Simulation summary

RbNaZn2Sb2 (space group P-3m1)
functional: r2SCAN meta-GGA
mean lattice thermal conductivity at 300 K: 1.937 W/(m K)
lattice thermal conductivity across the c axis at 300 K: 2.641 W/(m K)
lattice thermal conductivity along the c axis at 300 K: 0.530 W/(m K)
mean lattice thermal conductivity at 300 K with a single isotope of each element: 1.959 W/(m K)

Li$_{2}$Be$_{2}$PSb (space group P4mm)
functional: r2SCAN meta-GGA
mean lattice thermal conductivity at 300 K: 3.639 W/(m K)
mean lattice thermal conductivity at 300 K with a single isotope of each element: 3.649 W/(m K)

CuPt-ordered InAlP2 (space group R3m), at 1.5 GPa
functional: PET-OMat-S (machine-learned potential)
mean lattice thermal conductivity at 300 K: 34.66 W/(m K)
lattice thermal conductivity across the c axis at 300 K: 38.27 W/(m K)
lattice thermal conductivity along the c axis at 300 K: 27.44 W/(m K)
mean lattice thermal conductivity at 300 K with a single isotope of each element: 34.78 W/(m K)

Ca$_{3}$S$_{2}$Se (space group P$\bar{3}$m1), biaxial ε$_{∥}$ = -2.4%, (10$\bar{1}$0) plane
functional: PET-MAD-S 1.6 (machine-learned potential)
mean lattice thermal conductivity at 300 K: 10.40 W/(m K)
lattice thermal conductivity across the c axis at 300 K: 10.97 W/(m K)
lattice thermal conductivity along the c axis at 300 K: 9.262 W/(m K)
mean lattice thermal conductivity at 300 K with a single isotope of each element: 10.94 W/(m K)

ScAgSe$_{2}$ (space group P$\bar{3}$m1)
functional: PET-OMAD-S (machine-learned potential)
mean lattice thermal conductivity at 300 K: 1.024 W/(m K)
lattice thermal conductivity across the c axis at 300 K: 1.154 W/(m K)
lattice thermal conductivity along the c axis at 300 K: 0.765 W/(m K)
mean lattice thermal conductivity at 300 K with a single isotope of each element: 1.026 W/(m K)

Mg$_{3}$ZnO$_{4}$ (space group Pmmm), biaxial ε$_{∥}$ = -2.4%, (001) plane
functional: r2SCAN meta-GGA
mean lattice thermal conductivity at 300 K: 26.55 W/(m K)
mean lattice thermal conductivity at 300 K with a single isotope of each element: 27.85 W/(m K)

CaSnTeO$_{6}$ (space group P312)
functional: r2SCAN meta-GGA
remark: doubtful
mean lattice thermal conductivity at 300 K: 9.872 W/(m K)
lattice thermal conductivity across the c axis at 300 K: 12.31 W/(m K)

MgZn2O3 (space group I-4m2)
functional: r2SCAN meta-GGA
mean lattice thermal conductivity at 300 K: 32.50 W/(m K)
lattice thermal conductivity across the c axis at 300 K: 36.40 W/(m K)
mean lattice thermal conductivity at 300 K with a single isotope of each element: 35.18 W/(m K)